Calculated properties

## adsorbed WCl on tetragonal WSi2(112) (Si termination, Si precoverage 12.1 nm⁻²), 1.24 nm² cell
RPBE//rev-vdW-DF2 results
remark: the same calculation in rev-vdW-DF2 missed its lab check on clean surfaces
reaction energy of formation from solid tungsten, gaseous HCl and gaseous H2: -0.23 eV
adsorption energy relative to that on the clean surface (positive = destabilized): 0.75 eV

## amorphous 2:3:1 indium-gallium-zinc oxide, O atom (bonded to 1 In, 1 Ga and 2 Zn; 3.07 Å from the defect) at an O vacancy (charge 0; the missing O was bonded to 2 Ga and 1 Zn; nearest metals Ga at 1.6 Å, Ga at 1.7 Å, Zn at 2.7 Å, Ga at 3.4 Å and Zn at 3.5 Å)
HSE06 on r²SCAN geometries results
remark: such values missed their lab check; a learned potential made the glass
¹⁷O quadrupolar coupling constant C_Q: 1.87 MHz

## amorphous Ga-Zn oxide (Ga:Zn = 5:1), Ga atom (bonded to 4 O; 3.75 Å from the defect) at an O vacancy (charge 0; the missing O was bonded to 3 Ga; nearest metals Ga at 1.6 Å, Ga at 1.6 Å, Ga at 2.9 Å, Zn at 3.7 Å and Ga at 3.7 Å)
HSE06 on r²SCAN geometries results
remark: such values missed their lab check; a learned potential made the glass
⁷¹Ga quadrupole coupling constant (C_Q): 20.0 MHz

## NbN (space group P-6m2), migration of the Be interstitial
r²SCAN results
remark: not checked against measurements
migration barrier within the (001) plane: 5.10 eV
upper-bound activation energy for migration in three dimensions: 5.44 eV
formation energy of the highest transition state for Be migration, referenced to bulk Be: 7.25 eV

## Ru(0001), with a full layer of H in fcc hollows, C atom (in a molecule with no bond to the surface; bonded to 3 H and O; 3.7 Å above the adsorbate-free surface's top heavy atom; one of 3 alike) of intact adsorbed Hf(OMe)4, coverage 0.99 per nm²
r²SCAN ΔSCF on r²SCAN+rVV10 geometries results
remark: not checked against measurements
initial-state part of the C 1s shift (relative to C bonded to 3 H and O in gaseous Hf(OMe)4, after adding the adsorbate-free surface's work function): 0.61 eV

## gas-phase reaction Ru(cyclo[CHCHCHCHN])(EtCp) + SiF(OSiH3)3 → Ru(cyclo[CHCHCHCHN])F + Si(OSiH3)3(cyclo[C(CH2CH3)CHCHCHCH]), second reactant: a molecular model of a fluoride; surface modeled: silica
ωB97X-D3(BJ) results
Ru-F bond length in the first product (bond formed by the reaction): 1.89 Å
MBO of the newly formed Ru–F bond in product 1: 0.69
Hirshfeld stockholder charge on the first product's ruthenium atom: 0.43 e
length of the newly formed Si–C bond in the second product: 1.88 Å
Mayer bond order of the second product's new silicon–carbon bond: 0.92
reaction-site Si charge in product 2 (Hirshfeld partitioning): 0.55 e

## Ge–O bond cleavage in Ge(OGeH3)(OH)2-OGeH3 (a cluster model of GeO2) by HF together with H3O⁺ in aqueous solution, 3 further explicit waters, etchant at 1 mol/L, its parts already together, an alternative to the lowest path found, associative path
ωB97M-V/C-PCM//B3LYP-D4 results
remark: this method missed its lab check
effective activation Gibbs energy at 25 °C (maximum rise above the lowest preceding minimum, reactants included): 40.5 kJ mol⁻¹

## hydroxylated monoclinic HfO2 (-111) with terminal and bridging OH densities of 2.3 and 2.3 nm⁻², after substitution of Cl for OH at 3.1 nm⁻², one impact of a neutral 50 eV Ar atom, incident along the normal, aimed at a point 0.1 Å from the highest Hf atom, on a line that passes 1.87 Å from O at the top and 0.10 Å from Hf 1.0 Å below the top, slab at 0 K, at the moment of the greatest force on the projectile
r²SCAN+rVV10 on r²SCAN geometries results
remark: not checked against measurements; the pseudopotentials make the closest collision's repulsion too high; one trajectory, not a mean
potential energy relative to the slab at rest and the projectile at infinity: 40.36 eV

## the aqueous cleavage of the Ti-O bond of Ti(OH)3-OSi(OH)3 (a cluster model of a silicate of Ti) by OH⁻, 3 further explicit waters, etchant at 1 mol/L, hydrolysis
LC-ωPBE-D3(BJ)/SMD//B3LYP-D4 results
remark: this method missed its lab check; the change with temperature is unreliable; the vibrations don't confirm a saddle; the metal has fewer neighbors than in many solids, so may react far more easily than its film; the metal may hold too few waters; ωB97M-V's barriers on metals are below measured ones; forms with a further bridge, which can be much lower, were left out
log10(k_Eyring/s⁻¹) per bond at 80 °C with 1 mol/L etchant: 7.9

## interstitial H in amorphous In2O3 (in cells of 150 atoms), 150-atom sample no. 5
DD-PBE0 results
remark: a learned potential made the glass; the activation energy is too high, to judge by measurements on In-Ga-Zn oxides
long-range migration enthalpy E_m from the ground-state site, q = +1: 1.27 eV

## Tm-substituted m-phase Hf0.5Zr0.5O2 (P21/c) with a Tm cation fraction of 6.25% and a compensating O-vacancy fraction of 1.56%, stress-free, one quasi-random Hf15Zr15Tm2O63 cell
HSE06 results
remark: not checked against measurements
mean electronic dielectric constant: 4.32

## amorphous InGaZnO4 surface with 6.9 OH groups per nm², band of the antisymmetric Si-O stretch of O bonded to Ga and Si (mixed with the Ga-O stretch of O bonded to Ga and Si; one mode per cell) at the reacting site after the step O-H* + O-SiH2(NHtBu)* → (O)2SiH2* + tBuNH2 (earlier: SiH2(NHtBu)2 binds at O-H and loses NHtBu as tBuNH2), 1.2 nm² cell
r²SCAN+rVV10 results
remark: one small patch, and a learned potential made the glass; the product may have lower forms
mean internuclear distance r of the bonds taking part in the stretch: 1.630 Å
interatomic force constant along the bond axis, from the Cartesian Hessian: 26.1 eV/Å²
contribution of the assigned motion to the band: 56 %

## OsAl (space group Pm-3m), Ca migration by the vacancy mechanism, on Al's site, paired with a vacancy of Al
r²SCAN results
remark: this method missed its lab check; an upper bound
extrinsic diffusion activation energy (fixed vacancy concentration): 3.79 eV

## C (space group Fd-3m), substitutional Ru impurity (Ru_C), charge +1, spin 1/2, about D2d symmetry, nucleus: C with 4 C at 1.54 to 1.56 Å, 2.96 Å from the atom with the most spin, mean of 8 alike
HSE06 results
smallest-magnitude principal value of the ¹³C hyperfine tensor: 0.06 MHz
principal ¹³C hyperfine coupling constant of intermediate magnitude: -1.87 MHz
largest-magnitude principal value of the ¹³C hyperfine tensor: -1.96 MHz
core contribution to A_iso(¹³C): 0.18 MHz

## Mn-for-Cu substitution at the Al-terminated θ-CuAl2(001)‖TiN(001) coincidence interface, one solute atom per 0.72 nm², matched at 1:4 surface cells, rotated by 0°, TiN strained by 0.3% and 0.3%
r²SCAN results
remark: this method missed its lab check; an idealized interface, with no sites tried inside the TiN
Rice-Wang strengthening energy per solute atom (positive = strengthening, negative = embrittling), solute remaining on the CuAl2 surface: 0.58 eV
change in ideal work of separation per unit area on solute segregation, solute remaining on the CuAl2 surface: 0.13 J m⁻²

## RhAl (space group Pm-3m), in tension along [100], other stresses relaxed
r²SCAN results
remark: this method missed its lab check; in r2SCAN an instability sets in before the peak
tensile σ_ideal (first true-stress peak): 44.8 GPa
theoretical strength as a fraction of the modulus of elasticity E: 0.154

## the reaction N2* → 2 N* on Pt(111)
harmonic transition-state theory on RPBE//rev-vdW-DF2 results
remark: the reactant is unbound in this method, so this means little
log10 of the rate constant of the forward reaction in s⁻¹ at 200 °C: -24.8
log10 of the rate constant of the forward reaction in s⁻¹ at 300 °C: -18.4
log10 of the rate constant of the forward reaction in s⁻¹ at 400 °C: -14.0

## amorphous InGaO_x (In/Ga = 2/1), O atom (bonded to 2 In and 2 Ga; 2.70 Å from the defect) at interstitial H (charge -1; as H on metal; nearest metals Ga at 1.7 Å, In at 2.2 Å, In at 2.8 Å, Ga at 2.9 Å and Ga at 3.1 Å)
r²SCAN results
remark: not checked against measurements; a learned potential made the glass; the structure isn't a minimum in HSE06; usually not the lowest form at this charge; without the cell's charged background, about 0.2 eV higher per unit of positive charge; with the core hole its sign may differ
ΔE_B(O 1s, initial state) with respect to the pristine-film O average: 0.63 eV
initial-state ΔBE(O 1s) vs. the same atom without the defect: 0.29 eV

## CH3CH(CH3)OH adsorbed on C6H6-precovered Mo(110) with 1.7 C6H6 per nm², 1.75 nm² cell
rev-vdW-DF2 results
shortest O–Mo bond length between adsorbate and surface: 2.37 Å
C–C bond distance in the adsorbate: 1.51 Å
C–O bond distance in the adsorbate: 1.49 Å

## the reaction Si2H6* + Cl* → SiH3SiH2* + HCl* on Si-terminated Mo3Si(110) precovered with 8.9 Cl per nm², 1.35 nm² cell
rev-vdW-DF2 results
remark: this method missed its lab check on clean surfaces' barriers; an adsorbed state may be short-lived; the layer rearranges into a higher form than its reference, and a lower one may exist; the barrier may be too high, as the path starts above the reactants' lowest state; the surface itself rearranges
ΔE‡ from the separately adsorbed reactants: 1.66 eV

## splitting of surface-bound AlI3 into adsorbed AlI2 and one iodine adatom on the aluminum-terminated (110) face of Al3Ta precovered with 17.9 tantalum atoms per square nanometer, 1.4 nm² cell
harmonic transition-state theory on r²SCAN+rVV10//rev-vdW-DF2 results
remark: the same calculation in rev-vdW-DF2 missed its lab check on clean surfaces' barriers; may be too fast, as any rise to the separated fragments isn't counted; further bonds break past the saddle
log10 of the probability of reaction per surface impingement from the gas at 300 °C: 0.0

## hexagonal BN, missing N atom neighboring C at the N position (v_N–C_N), at the measured lattice, charge +1, spin 1/2, about Cs symmetry, nucleus: N with 3 B at 1.44 to 1.45 Å, 2.58 Å from the atom with the most spin
DD-PBE0 on HSE06 geometries results
isotropic ¹⁴N hfcc: 0.70 MHz
¹⁴N anisotropic hyperfine constant b (A∥ = a + 2b): 1.29 MHz
quadrupolar coupling constant C_Q for nitrogen-14: -0.20 MHz
Voronoi spin population of the atom: 0.024 electrons

## wurtzite GaN, Ir at the Ga position (Ir_Ga), charge 0, spin 1, about Cs symmetry, nucleus: Ga with 4 N at 1.91 to 1.95 Å, 3.25 Å from the atom with the most spin, mean of 2 alike
HSE06 results
remark: the isotropic part lacks core polarization
gallium-69 hyperfine parameter along the principal axis of weakest coupling: 13.5 MHz
middle principal value of A(⁶⁹Ga) by magnitude: 15.8 MHz
principal value of A(⁶⁹Ga) with the greatest magnitude: 19.1 MHz

## H-Ge(111) surface with each top Ge atom singly terminated, etch step (*Ge)3Ge• + BCl3(g) → (*Ge)3GeCl + BCl2(g) (the dangling bond taking Cl from BCl3), 1.25 nm² cell
HSE06-D3(BJ)//r²SCAN+rVV10 results
remark: not checked against measurements
net energy change from isolated reactants to isolated products: 1.24 eV
reaction energy before product desorption (relative to isolated reactants): 0.92 eV
E_des of the gaseous product: 0.32 eV